Computed values

cubic sodium hydride (NaH) (Fm-3m, no. 225), -0.75% equibiaxial strain in (001); PBE; calculated minimum vertical band gap 4.501 eV
tetragonal CdCs3Cl5 (I4/mcm, no. 140); PBEsol; calculated minimum vertical band gap 3.554 eV
wurtzite AlSb (P63mc), +3% shear strain between [1-100] and [0001]; GW (G₀W₀@PBE); calculated minimum vertical band gap 1.579 eV [lab value: unstrained AlSb (phase not stated): smallest direct gap 2.3 eV (298 K, at zone centre)]
monoclinic Ge4S2SeTe (Pm, no. 6), +2% (001) biaxial strain, out-of-plane dimension fixed; PBE0@PBE; calculated minimum vertical band gap 1.892 eV
cubic AgRb2SbCl6 (Fm-3m, no. 225); r2SCAN+D3(BJ); calculated minimum vertical band gap 2.659 eV
monoclinic BiK2SbTe4 (C2/m, no. 12), fixed Tl2BiSbTe4 cell; LDA; calculated minimum vertical band gap 1.152 eV
orthorhombic zirconium orthosilicate (ZrSiO4) (Pmmm, no. 47), under an applied pressure of 5 GPa; r2SCAN; calculated minimum vertical band gap 1.975 eV
hexagonal GaInY2S6 (P-6m2, no. 187); HSE06; calculated minimum vertical band gap 1.320 eV